Calculated properties

| Compound | System | Method | E_def(surface) [eV] | Adsorbate contribution to the deformation energy [eV] | Interaction energy between the deformed adsorbate and the deformed surface [eV] | Nonlocal correlation contribution to the adsorption energy (dispersion) [eV] |
|---|---|---|---|---|---|---|
| HfCp(NMe2)3 adsorbed on α-cristobalite SiO2(101) with 4.9 Si-CH3 per nm² | adsorbed as the whole molecule, 0.61 per square nanometre | r²SCAN+rVV10 | 0.05 | 0.02 | -0.69 | -0.52 |